Simulation summary

crystal  case  method  remark  energy of the proposed path's top less that on the clean surface, both relative to the gas [eV]
Co(CO)3(NO)* dissociation to Co(CO)2(NO)* and CO* on the Si-terminated CoSi2(111) surface at a precoverage of 5.4 Co nm⁻²  lateral cell area: 1.12 nm²  RPBE//rev-vdW-DF2  no saddle was found on the path; it binds differently on the clean surface; the clean surface's value is doubtful  -2.37